First-principles data

Q: What does r2SCAN give for Ti12Ni36C in P4mm (spin-restricted)?
A: The formation energy from the elements is -0.39 eV per atom.

Q: What does r2SCAN+U give for MnFeSnSb2(PO4)6 in R3?
A: The mass density is 3.85 g/cm3 and the energy above the lowest-energy combination of other phases is 40 meV/atom.

Q: What does PBEsol give for Mg3Pd13Si2 in P4/mmm?
A: The volume is 15.0 Å³/atom.

Q: What does r2SCAN give for Ba2CaLaRu2Ta2O12 in P4_2/nnm?
A: The formation energy from the elements is -2.78 eV per atom.

Task: estimate the r2SCAN result for Ba2Zr2Al7Bi in P-3m1.
Answer: calculated energy band gap 0.00 eV

Q: What does rev-vdW-DF2 give for PdGe2Te2I2Br2 in P-3m1?
A: The formation energy from the elements is -0.38 eV per atom.

Task: estimate the r2SCAN result for In2Zr6P3S6 in P6_3/m.
Answer: formation energy from the elements -1.49 eV per atom

Q: What does r2SCAN+D4 give for V2O5 in C2/m?
A: The E_exfol is 10.6 meV Å⁻².

Q: What does r2SCAN give for BaHfP2 in R-3m?
A: The net magnetization is 0.00 μB/atom.

Q: What does r2SCAN give for Lu4Zr3O12 in P-1?
A: The volume is 12.8 Å³/atom.

Q: What does r2SCAN+rVV10 give for NH4C2HO4N6 in P2_1/c?
A: The net magnetization is 0.00 μB/atom.

Task: estimate the r2SCAN+D4 result for a SbTe2(11-22) slab in P-3m1 (remark: perhaps lowered by a distortion).
Answer: surface energy γ 0.21 J m⁻²